DFT results

## C5Si (P3m1), neutral C vacancy (site 1 of 5), under +0.75% of biaxial strain in the (0001) plane ({111} on the underlying cubic axes), 54-atom cell, Si-rich
DFT-PBEsol results
formation energy: 0.58 eV

## TaNbC2 (R-3m), neutral Vac_C, 28-atom cell, from the pure elements
SevenNet-l3i5 (machine-learned potential) results
formation energy: 0.26 eV

## 2H-NbS2 (P63/mmc), neutral B interstitial, 24-atom cell, Nb-rich
rev-vdW-DF2 results
formation energy: -0.24 eV

## NbSi3C4 (R3m), neutral Nb_Si (site 1 of 3), 32-atom cell, from the pure elements
DFT-r2SCAN results
formation energy: 1.60 eV